Simulation summary

According to RPBE, NiRuSi₂ (space group P4/mmm) has a density of states within about 0.2 eV of the Fermi energy of 0.346 states/eV per atom and an average band velocity magnitude at EF of 4.712 10⁵ m/s.
At the rSCAN level, the ordered W₀.₂₅Mo₀.₇₅(0001) surface (space group R3̄m) (3.6 Å thick) shows a density of states within about 0.2 eV of the Fermi energy of 1.375 states/eV per atom.
According to vdW-DF-C09, the (110) surface of TiMoN (space group I41md) (5.9 Å film) has a density of states within about 0.2 eV of the Fermi energy of 0.955 states/eV per atom.
According to PBE, ordered Zr₀.₅Ti₀.₅Si₂ (space group Amm2) has a density of states within about 0.2 eV of the Fermi energy of 0.225 states/eV per atom.
According to LDA, the L12 FeNi₃(111) surface (8.0 Å thick) has a density of states within about 0.2 eV of the Fermi energy of 0.835 states/eV per atom and a largest atomic spin magnetic moment of 2.792 μB.
At the PBEsol level, the WTi(010) surface (space group Cmmm) (9.0 Å thick) shows a density of states within about 0.2 eV of the Fermi energy of 1.413 states/eV per atom.
According to LDA, the (111) surface of Sc (space group Fm-3m) (5.4 Å film) has a density of states within about 0.2 eV of the Fermi energy of 2.388 states/eV per atom.
According to PBEsol, the (100) surface of YVAl6 (space group I4mm) (4.0 Å film) has a density of states within about 0.2 eV of the Fermi energy of 0.898 states/eV per atom.
According to PBEsol, a film with its surfaces parallel to the (0001) planes of elemental ruthenium (~13 Å thick, outermost Ru replaced by Fe) has a density of states within about 0.2 eV of the Fermi energy of 1.375 states/eV per atom, a spin polarisation near the Fermi level of -34.85 % and a largest atomic spin magnetic moment of 2.550 μB.
At the r2SCAN level, the B20 rhodium monogermanide(001) surface (7.3 Å thick) shows a density of states within about 0.2 eV of the Fermi energy of 0.561 states/eV per atom.
At the r2SCAN+D3(BJ) level, an ultrathin sheet of VTaS₅ (space group Pmm2) (thickness 1 layer) shows a density of states within about 0.2 eV of the Fermi energy of 0.205 states/eV per atom.
At the WC level, the hexagonal close-packed yttrium(101̄1) surface (8.2 Å thick) shows a density of states within about 0.2 eV of the Fermi energy of 2.202 states/eV per atom.